| formula | symmetry | system | functional | result |
|---|---|---|---|---|
| BiAsSe$_2$Te | R-3m | - | r2SCAN+D3(BJ) | hole conductivity effective mass (directional harmonic mean) 0.429 m_0 |
| Li$_3$Y$_3$Pd$_2$PtSi$_3$ | Cm | Cm order | PBEsol | hole conductivity effective mass (directional harmonic mean) 0.289 m_0; total energy with respect to the Imm2-ordered phase -0.095 meV atom⁻¹ |